Calculated properties

a dielectric-dependent hybrid with spin–orbit coupling predicts that a lanthanum gallate/LaAl$_{x}$Ga$_{1-x}$O$_{3}$ (x = 0.5) heterostructure on a (001) SrTiO$_{3}$ substrate (remark: this method failed a lab check: barrier for electrons) has a CBO (LaAl$_{0.5}$Ga$_{0.5}$O$_{3}$ relative to LaGaO$_{3}$) of -0.061 eV.

dielectric-dependent PBE0 gives a-Si$_{0.9}$La$_{0.1}$O$_{1.67}$N$_{0.19}$ on a gallium nitride substrate (remark: a learned potential made the glass) a calculated dielectric film band gap (E$_{g}$) of 7.505 eV.

r2SCAN+rVV10 gives a boron phosphide (110)/bismuth oxide (11$\bar{1}$) junction an ideal work of separation of 0.89 J/m2, a minimum atom–atom distance between film and substrate of 1.42 Å and an interfacial dipole energy of 1.70 eV.

HSE06 with spin–orbit coupling predicts that Al0.75Ga0.25As/In0.5Ga0.5P on GaAs(001) has a CBO (In$_{0.5}$Ga$_{0.5}$P relative to Al$_{0.75}$Ga$_{0.25}$As) of -0.080 eV, a VBO (Al$_{0.75}$Ga$_{0.25}$As relative to In$_{0.5}$Ga$_{0.5}$P) of 0.060 eV, a calculated bandgap of Al$_{0.75}$Ga$_{0.25}$As of 1.961 eV and a calculated bandgap of In$_{0.5}$Ga$_{0.5}$P of 1.940 eV.